When the reaction MoCl5 → MoCl4* + Cl* at a full inhibitor layer of acetone (bound by acetone → C3H5O* + ½ H2; 3.4 per nm²) on bare TiN(100) slab (supercell area 1.78 nm², p_gas = 10 Pa) is calculated with transition-state theory on rev-vdW-DF2//r²SCAN+rVV10 (remark: not checked against measurements; from a constrained structure, not a true saddle; with estimated vibrations), the log10(k_−1/s⁻¹) for the reverse step at 400 °C is 9.1 and the log10 γ (γ = reaction probability per collision) at 400 °C is 0.0.

We ran transition-state theory on optB88-vdW//r²SCAN+rVV10 on tris(methylcyclopentadienyl)yttrium adsorbed on a full inhibitor layer of (dimethylamino)trimethylsilane (bound by SiMe3(NMe2) + H* → SiC3H9* + C2H7N; 2.8 per nm²), less one molecule per cell, on amorphous SiO2 with 4.1 OH per nm² (1.45 nm² cell, gas at 10 Pa) (remark: not checked against measurements; one patch of a glass that a learned potential made; the slab has a lower form; with estimated vibrations) and found that its log10 of the equilibrium site occupancy (fraction of sites) by the intact molecule at 250 °C, neglecting reactions is -3.0.

We ran ωB97M-V//r²SCAN+rVV10 on the reaction O-[C6H12BO2]* + Hf(NMe2)4 → O-Hf(NMe2)3* + [C6H12BO2]NMe2 (Hf(NMe2)4 = tetrakis(dimethylamido)hafnium) at a full inhibitor layer of pinacolborane (bound by HBpin + H* → BC6H12O2* + H2; 3.3 per nm²) on amorphous HfO2 with 6.7 OH per nm² (1.19 nm² cell) (remark: not checked against measurements; from a constrained structure, not a true saddle; one patch of a glass that a learned potential made) and found that its E_TS − E(separated reactants) is 5.41 eV and its E_a from the adsorbed state is 6.17 eV.

When bis(N,N'-diisopropylacetamidinato)cobalt adsorbed on pristine Ru(0001) (in-plane cell area 1.57 nm²) is calculated with transition-state theory on rev-vdW-DF2//r²SCAN+rVV10 (remark: this method missed its lab check on desorption; the adsorbed molecule has a nearly broken bond), the k_B T² d ln k_des/dT for molecular desorption at 250 °C is 4.10 eV, the log10 k_des (k_des in s⁻¹) for desorption of the intact molecule at 150 °C is -22.7, the log10 k_des (k_des in s⁻¹) for desorption of the intact molecule at 250 °C is -13.3, the log10 k_des (k_des in s⁻¹) for desorption of the intact molecule at 350 °C is -7.0 and the log10 k_des (k_des in s⁻¹) for desorption of the intact molecule at 450 °C is -2.5.

When the reaction MoCl5 → MoCl4* + Cl* at a full inhibitor layer of acetone (bound by acetone → C3H5O* + ½ H2; 4.7 per nm²) on pristine W(110) (supercell area 1.48 nm², p_gas = 10 Pa) is calculated with transition-state theory on r²SCAN+rVV10 (remark: not checked against measurements; an unconfirmed saddle; each molecule is taken to wait as the bound ion; the adsorbed precursor is ionized, so this holds only at about one per cell; the inhibitors move aside, over an unknown barrier; with estimated vibrations), the log10(ν / s⁻¹) of the reaction out of the adsorbed state at 400 °C is 11.4 and the log10(k/s⁻¹) from the adsorbed state at 400 °C is 7.4.